Within PBEsol, hexagonal WGeSi (space group P-62m) is found to have a density of states within about 0.2 eV of the Fermi level of 0.574 states/eV per atom.
Within MS-PBEl, tetragonal BaRh2GaAs (space group I4mm) is found to have a density of states within about 0.2 eV of the Fermi level of 0.258 states/eV per atom.
Within GFN1-xTB (tight binding), orthorhombic Si5C3 (space group Amm2) (at 4 GPa) is found to have a density of states within about 0.2 eV of the Fermi level of 0.222 states/eV per atom.
Within PBEsol, hexagonal Ta4GeSiN2 (space group P-6m2) (on the lattice of V4GeSiN2) is found to have a density of states within about 0.2 eV of the Fermi level of 0.478 states/eV per atom.
tetragonal ScTa2Ru3 (space group P4/mmm) was studied in HSE06, where its density of states within about 0.2 eV of the Fermi level equals 0.429 states/eV per atom.
Within PBEsol, trigonal OsPt2 (space group P-3m1) is found to have a density of states within about 0.2 eV of the Fermi level of 1.102 states/eV per atom, a mean Fermi velocity of 4.693 10⁵ m/s, a Drude plasma energy (mean over directions) of 7.682 eV, a Drude plasma energy (in the basal plane) of 8.156 eV, a Drude plasma energy (along c) of 6.634 eV and a resistivity times mean free path, ρλ (mean over directions) of 4.975 10⁻¹⁶ Ω m².
Within OFR2, tetragonal AlZr2Ti (space group P4/mmm) is found to have a density of states within about 0.2 eV of the Fermi level of 1.064 states/eV per atom and a mean Fermi velocity of 3.239 10⁵ m/s.
Within r2SCAN+rVV10, tetragonal Sr2Fe2OS2Cl2 (space group I4/mmm) (+2% uniaxial strain along [001], other dimensions held) is found to have a density of states within about 0.2 eV of the Fermi level of 0.317 states/eV per atom, a spin polarisation near the Fermi level of -99.96 % and a largest spin moment on one atom of 3.578 μB.
Within vdW-DF-cx, tetragonal Ti5MoCo4 (space group P4/mmm) (+1.5% biaxial strain in the (110) plane, other dimensions held) is found to have a density of states within about 0.2 eV of the Fermi level of 1.087 states/eV per atom.
Sn2GePb5 (space group Cmm2) (+2% biaxial strain in the (001) plane) was studied in PBEsol, where its density of states within about 0.2 eV of the Fermi level equals 0.234 states/eV per atom, its energy relative to the unstrained cell equals 3.073 meV/atom and its mean in-plane stress, positive in tension equals 0.665 GPa.
Within LDA, tetragonal Ti4O5 (space group I4/m) is found to have a density of states within about 0.2 eV of the Fermi level of 0.425 states/eV per atom.
Within r2SCAN+SOC, orthorhombic TaW3 (space group Immm) is found to have a density of states within about 0.2 eV of the Fermi level of 0.333 states/eV per atom and a mean Fermi velocity of 7.544 10⁵ m/s.
Within LDA, trigonal CuAsSe (space group P-3m1) is found to have a density of states within about 0.2 eV of the Fermi level of 0.298 states/eV per atom.
Within BLYP, tetragonal YPdAl5 (space group P4/mmm) (on the lattice of YNiAl5) is found to have a density of states within about 0.2 eV of the Fermi level of 0.325 states/eV per atom.
InAuSn (space group F-43m) was studied in r²SCAN, where its density of states within about 0.2 eV of the Fermi level equals 0.318 states/eV per atom, its mean Fermi velocity equals 11.23 10⁵ m/s, its Drude plasma energy (mean over directions) equals 6.691 eV and its resistivity times mean free path, ρλ (mean over directions) equals 13.14 10⁻¹⁶ Ω m².
Within PBEsol, Ni2AuSi (space group P4/mmm) (on the lattice of Ni2AuGa) (remark: doubtful) is found to have a density of states within about 0.2 eV of the Fermi level of 0.785 states/eV per atom, a largest spin moment on one atom of 0.000 μB, a Drude plasma energy (along c) of 4.005 eV, a resistivity times mean free path, ρλ (in the basal plane) of 8.121 10⁻¹⁶ Ω m² and a resistivity times mean free path, ρλ (along c) of 12.20 10⁻¹⁶ Ω m².